crystal	case	method	remark	shortest bond length between an Mo atom of the adsorbate and an Ru atom of the surface [Å]	largest Mo-C bond length change, adsorbed minus free molecule [Å]	largest change in C–C bond distance upon adsorption [Å]
Mo(C₆H₆)₂ adsorbed at the bare (110) facet of RuO₂	adsorbed as the whole molecule, 0.85 per square nanometre	r2SCAN+rVV10	partly dissociated, with a bond stretched by over 18%; the slab's magnetism is unchecked; the slab's magnetism is probably much exaggerated; at best metastable, as a reacted form is lower in r2SCAN+rVV10	2.41	1.624	-0.041